DFT results

- (001)-oriented anatase TiO2 after surface hydroxylation (4.7 × 10¹⁴ terminal OH groups/cm²), surface Ti atom (bonded to 5 O and H; 1.7 Å below the adsorbate-free surface's top heavy atom) beside intact adsorbed SiH2Cl2, coverage 0.78 per nm²: PBEsol ΔSCF on r²SCAN+rVV10 geometries (remark: its lab check passed, but had no case like this; the real surface's full reconstruction is left out; partly dissociated, with a bond stretched by over 18%; its calibration, in a metal, may not carry over; less sure for a transition metal in a compound) Ti 2p3/2 binding energy (referenced to the vacuum level of the adsorbate-free surface, calibrated to one measured line) 463.08 eV
- bare TiN(100), surface Ti atom (bonded to 5 N, and to Cl of the adsorbate; level with the adsorbate-free surface's top heavy atom; one of 5 alike) beside reacted WCl6 (split into Cl4W (on N and Ti) and 2 × Cl (on Ti)), coverage 0.86 per nm²: RPBE ΔSCF on r²SCAN+rVV10 geometries (remark: its lab check passed, but had no case like this; its calibration, in a metal, may not carry over; other products may be lower) BE(Ti 2p3/2) relative to the Fermi edge with single-line experimental calibration 454.98 eV